According to ωB97X-D3(BJ), the gas-phase silylation Ir(acac)(CO)2 + SiHCl3 → Ir(SiCl3)(CO)2 + Hacac (Hacac: acetylacetone (enol), acac: acetylacetonate) has a length of the new iridium–silicon bond in the first reaction product of 2.30 Å, a MBO(Ir–Si) for the new bond in the first product of 0.90, a Hirshfeld charge of Ir in the first product of -0.09 e, an interatomic distance R(H-O) of the newly created bond in the second product of 1.01 Å and a BO_Mayer(H–O) of the new bond in product 2 of 0.86.
According to ωB97X-D3(BJ), the gas-phase silylation Ir(acac)(CO)2 + SiH2Cl2 → Ir(SiHCl2)(CO)2 + Hacac (Hacac: acetylacetone (enol), acac: acetylacetonate) has a length of the new iridium–silicon bond in the first reaction product of 2.31 Å, a MBO(Ir–Si) for the new bond in the first product of 0.89, a Hirshfeld charge of Ir in the first product of -0.10 e, an interatomic distance R(H-O) of the newly created bond in the second product of 1.01 Å and a BO_Mayer(H–O) of the new bond in product 2 of 0.86.
At the ωB97X-D3(BJ) level, the gas-phase silylation Ir(EtCp)(cod) + SiH4 → Ir(SiH3)(cod) + EtCpH (EtCpH: 1-ethylcyclopentadiene, cod: 1,5-cyclooctadiene) shows a length of the new iridium–silicon bond in the first reaction product of 2.38 Å, a MBO(Ir–Si) for the new bond in the first product of 0.93, a Hirshfeld charge of Ir in the first product of 0.15 e, an interatomic distance R(H-C) of the newly created bond in the second product of 1.11 Å and a BO_Mayer(H–C) of the new bond in product 2 of 0.92.
At the ωB97X-D3(BJ) level, the gas-phase silylation Ir(acac)(CO)2 + SiH4 → Ir(SiH3)(CO)2 + Hacac (Hacac: acetylacetone (enol), acac: acetylacetonate) shows a length of the new iridium–silicon bond in the first reaction product of 2.30 Å, a MBO(Ir–Si) for the new bond in the first product of 1.12, a Hirshfeld charge of Ir in the first product of -0.03 e, an interatomic distance R(H-O) of the newly created bond in the second product of 1.01 Å and a BO_Mayer(H–O) of the new bond in product 2 of 0.86.
According to ωB97X-D3(BJ), gaseous Ir(SiH3)(CO)⁺ (doublet, rearranged, cation of: carbonyl(silyl)iridium) has an Ir-Si internuclear distance of 2.183 Å and an Ir-C internuclear distance of 1.954 Å.
According to ωB97X-D3(BJ), gaseous Ir(SiH3)⁺ (doublet, rearranged, cation of: (silyl)iridium) has an Ir-Si internuclear distance of 2.161 Å.